a 6-layer stack of MoS2 in AbA CaC BcB CaC AbA BcB stacking, sites lettered from the bottom, anions in capitals; rev-vdW-DF2 with spin-orbit coupling (remark: not checked against measurements); wavefunction weight on layer 5 from the bottom at the conduction band edge E_c 8 %; wavefunction weight on layer 6 from the bottom at the conduction band edge E_c 1 %
a 6-layer stack of BN in Ab Bc Ab Bc Ca Ab stacking, sites lettered from the bottom, anions in capitals; r2SCAN+rVV10 (remark: not checked against measurements); wavefunction weight on layer 5 from the bottom at the conduction band edge E_c 40 %; wavefunction weight on layer 6 from the bottom at the conduction band edge E_c 29 %